Simulation summary

Compound; Space group; Theory; Remark; Enthalpy of mixing ΔH_mix from the Pnnm end members InS and GaS [meV per atom]
orthorhombic ordered In0.5Ga0.5S; #31; rSCAN; doubtful: it includes the strain energy of another functional's geometry; 14.02